First-principles data

1. outward O diffusion at NiAl(100) (Al-terminated), 1.5 O atoms/nm², from its most stable site 2.15 to 4.3 Å deep to that up to 2.15 Å deep: rev-vdW-DF2 + harmonic transition-state theory (remark: not checked against measurements) log10 of the rate constant in s⁻¹ (200 °C) 12.0, log10 of the rate constant in s⁻¹ (300 °C) 12.2, log10 of the rate constant in s⁻¹ (400 °C) 12.3
2. α-cristobalite SiO2(101) with 4.9 single silanols per nm², band of the Si-O stretch of O bonded to Hf and Si (mixed with the Hf-O stretch of O bonded to Hf and Si; one mode per cell) at the reacting site before the step O-HfCl3* + MeNH2 → O-HfCl2(NHMe)* + HCl (earlier: HfCl4 binds at O-H and loses Cl as HCl), 1.6 nm² cell: r2SCAN+rVV10 mean length of the stretching bonds 1.620 Å, Cartesian force constant between the bond's two atoms (along the bond) 23.5 eV/Å², share of the named motion in the band 53 %
3. 6-fold site of α-AlF$_3$(01$\bar{1}$2), ligand transfer F* + TiCl4 → Cl* + TiFCl3, which hands Cl to a top Al atom (originally bonded to 6 F; already with 2 Cl in place of as many F), 1.92 nm² cell: r2SCAN+rVV10 (remark: the ligand ends on another atom) zero-point correction to the reaction energy (from the separated reactants to the separated products) -0.01 eV
4. gaseous TiCpBr, name: bromo(cyclopentadienyl)titanium: binary-encounter-Bethe (BEB) theory on G0W0 levels//ωB97X-D3(BJ) (remark: not checked against measurements) total electron-impact ionization cross section at 50 eV 19.6 Å², total electron-impact ionization cross section at 70 eV 20.3 Å², total electron-impact ionization cross section at 100 eV 19.5 Å², total electron-impact ionization cross section at 200 eV 15.2 Å², total electron-impact ionization cross section at 500 eV 8.85 Å², total electron-impact ionization cross section at 1000 eV 5.35 Å²
5. Si(100)-(2×1), with one NH2 and one H on each dimer, and every NH2 on the same side of the row, etch step (*Si)2(*SiH)Si(NH2) + H2O(g) + H2O(g) → (*Si)2Si(NH2)(OH) + *SiH2 + H2O(g) (H2O breaking the Si-Si dimer bond, with a second H2O as the proton's relay), 1.18 nm² cell: r2SCAN+rVV10 (remark: this method missed its lab check on barriers; the saddle may be that of another motion) activation barrier (from the adsorbed state) 1.69 eV, transition-state energy (relative to the separated reactants) 0.53 eV, reverse barrier (from the adsorbed products) 2.07 eV
6. aluminum nitride, carbon-hafnium pair (C$_{N}$–Hf$_{Al}$), charge -1, spin 1/2, about Cs symmetry, nucleus: Al with 4 N at 1.90 to 1.94 Å, 2.95 Å from the atom with the most spin, mean of 2 alike: PBEsol on HSE06 geometries quadrupole coupling eQVzz/h of ²⁷Al -1.80 MHz, net spin on the atom (in its Voronoi cell) 0.124 electrons
7. monoclinic ZrO2 (P21/c), Be on Zr's site, charge -1, spin 1/2, about C1 symmetry, nucleus: Zr with 7 O at 2.03 to 2.38 Å, 2.12 Å from the atom with the most spin: r2SCAN on HSE06 geometries (remark: this charge is never the stable one; the isotropic part lacks core polarization; in a test radical the isotropic part was over 25% off the all-electron value) axial ⁹¹Zr hyperfine coupling b (A∥ = a + 2b) -1.32 MHz
8. a-InGaZnO (In:Ga:Zn = 1:4:1), O atom (bonded to 1 Ga and 3 Zn; 2.13 Å from the defect) at interstitial H (charge +1; as a hydroxyl; nearest metals Zn at 2.4 Å, Ga at 2.5 Å, Ga at 2.5 Å, In at 2.7 Å and In at 2.8 Å): r²SCAN (remark: not checked against measurements; a learned potential made the glass; without the cell's charged background, about 0.2 eV higher per unit of positive charge; with the core hole its sign may differ) initial-state O 1s binding-energy shift (relative to its element's mean in the defect-free film) 0.32 eV, initial-state O 1s binding-energy shift (relative to the same atom without the defect) 0.24 eV